{"formula": "bare AlN(10-10) surface", "case": "etch step *NH2 + *NH → *N + NH3(g) (NH3 forming from NH2 and a neighbouring NH; once the site has reacted with 3 HF), lateral cell area of 0.93 nm²", "xc": "ωB97M-V//r²SCAN+rVV10", "remark": "not checked against measurements; the initial surface may have a lower form", "activation barrier [eV]": 3.28, "reverse barrier (from the adsorbed products) [eV]": 0.47}
{"formula": "clean Si(001)-(2×1) surface", "case": "band of the bend of SiH bonded to two Cl and Si (the higher in wavenumber of 2 such; one mode per cell) at the reacting site after the step SiH2Cl2(g) → SiHCl2* + H* (at the two atoms of one dimer (bare Si and bare Si)), lateral cell size 2.4 nm²", "xc": "DFT (PBEsol)", "remark": "not checked against measurements; the product may have lower forms; rough, from few k-points", "infrared intensity (per cell, summed over both in-plane directions) [km/mol]": 53}